Simulation summary

With PBEsol, we obtain for orthorhombic TiWO4 (space group Cmmm) (2 GPa) a unit cell dimension a of 6.606 Å, a unit-cell parameter b of 6.832 Å, a lattice constant c of 2.827 Å, a mass per unit volume of 7.696 g/cm^3, a mean nearest-neighbor separation of 1.962 Å and a minimum first-shell distance around W of 1.948 Å.

With optB86b-vdW, we obtain for β1-V2H a density of states N(E) averaged over approximately EF ± 0.2 eV of 0.737 states/eV per atom and a mean magnitude of the group velocity on the Fermi surface of 3.334 10⁵ m/s.

Calculations on trigonal CdPbSeTe (space group P3m1) with PET-OMat-S (machine-learned potential) yield a bulk modulus of 32 GPa.

With PBEsol, we obtain for Zn2InAl3O8 (space group Cm) (remark: doubtful) an orientationally averaged effective hole mass (harmonic average) of 1.895 mₑ.

Calculations on trigonal Sc2YN3 (space group P-3m1) with r²SCAN+rVV10 yield an enthalpy of formation of -2.1 eV per atom.

Calculations on orthorhombic VLi3Cs2O4 (space group Ibam) with PBE+U yield a net magnetization of 0.2 Bohr magnetons per atom.

With MACE-MPA-0 (machine-learned potential), we obtain for PbTi2SnO6 (space group P4/mmm) (at 4.5 GPa) an atomic volume of 12 A^3/atom.

With SCAN, we obtain for MoRe3 (space group Pmm2) a calculated energy band gap of 0.0 eV.

With PBEsol, we obtain for Mg2SSe (space group Cm) a mass per unit volume of 2.731 g/cm^3, a mean nearest-neighbor separation of 2.480 Å, a unit cell dimension a of 15.00 Å, a unit-cell parameter b of 4.120 Å, a lattice constant c of 9.729 Å and a cell angle beta (conventional cell) of 104.4 degrees.

With PBEsol+D3, we obtain for triclinic Zn2CdMgO4 (space group P1) (P1-ordered, unlike-pair fraction 73%) (remark: doubtful: it includes the strain energy of another functional's geometry) an E − E(Cm ordering) of -9.392 meV per atom.

Calculations on orthorhombic ordered InSe0.5S0.5 (space group Pmn21) with PBE yield an enthalpy of formation of -0.5 eV per atom.

With rev-vdW-DF2, we obtain for zinc-blende BN a polycrystalline P-wave velocity of 16.02 km/s, an aggregate shear-wave velocity VS of 10.53 km/s and a θD^el of 1898 K. Experimentally, BN (F-43m) has a longitudinal speed of sound of 16420 m/s (zinc blende, average calculated from measured elastic moduli), a transverse speed of sound of 11200 m/s (zinc blende, orientational average, inelastic X-ray scattering) and a Debye temperature of 1730 K (cubic, zinc blende).